DFT results

Within DFT-PBEsol, ZrSn3C4 (P-43m) (+0.5% uniaxial strain along [001]) is found to have an elastic strain energy of 0.117 meV atom⁻¹ and a σ_uniaxial (tensile > 0) of 0.577 GPa.

Within bond-order (force field), CdTe2Zn (P3m1) ((0001)-plane biaxial strain: +1%, cell clamped out of plane) is found to have an elastic strain energy of 2.112 meV atom⁻¹ and an average of the two in-plane principal stresses (tension taken as positive) of 1.050 GPa.

C2HfZr (P4/mmm) (-0.5% uniaxial deformation along [001]) was studied in SevenNet-0 (machine-learned potential), where its elastic strain energy equals 0.501 meV atom⁻¹ and its σ_uniaxial (tensile > 0) equals -2.514 GPa.

Within DFT (r2SCAN), NaLuS2 (sodium lutetium sulfide) (R-3m) (+3% uniaxial deformation along [1-100]) is found to have an elastic strain energy of 6.296 meV atom⁻¹ and a σ_uniaxial (tensile > 0) of 3.193 GPa.

Within DFT (LDA), N2NbZr (I41/amd) (under biaxial strain of +2% in the (001) plane) (remark: doubtful) is found to have an elastic strain energy of 18.91 meV atom⁻¹.

NbO5Ta (P21/m) (under biaxial strain of +1.2% in the (001) plane) was studied in SevenNet-l3i5 (machine-learned potential), where its elastic strain energy equals 4.302 meV atom⁻¹ and its average of the two in-plane principal stresses (tension taken as positive) equals 4.084 GPa.

Within DFT-PBEsol, KLaMg2O4 (P4/mmm) ((001)-plane biaxial strain: +3%, cell clamped out of plane) is found to have an elastic strain energy of 23.76 meV atom⁻¹ and an average of the two in-plane principal stresses (tension taken as positive) of 8.461 GPa.

Within DFT-PBE, HfZrO4 (hafnium zirconate) (P-4m2) (+2% uniaxial deformation along [110]) is found to have an elastic strain energy of 5.460 meV atom⁻¹ and a σ_uniaxial (tensile > 0) of 7.971 GPa.

LiNbO3 (lithium metaniobate) (P21/c) (-1.5% uniaxial deformation along [010]) was studied in DFT-PBEsol, where its elastic strain energy equals 0.924 meV atom⁻¹ and its σ_uniaxial (tensile > 0) equals -1.532 GPa.

Within RPBE, Mg2SnGeO6 (R3) (+2.25% shear strain between [0001] and [11-20]) (remark: doubtful: it includes the strain energy of another functional's geometry) is found to have an elastic strain energy of 1.382 meV atom⁻¹.

Within Stillinger-Weber (force field), 24R-zinc monosulfide (R3m) (+1% uniaxial deformation along [0001]) is found to have an elastic strain energy of 0.382 meV atom⁻¹ and a σ_uniaxial (tensile > 0) of 0.622 GPa.

K2TaNbO6 (Fm-3m) (-2.4% biaxial strain in the (001) plane) was studied in PET-OMat-S (machine-learned potential), where its elastic strain energy equals 22.27 meV atom⁻¹ and its average of the two in-plane principal stresses (tension taken as positive) equals -11.95 GPa.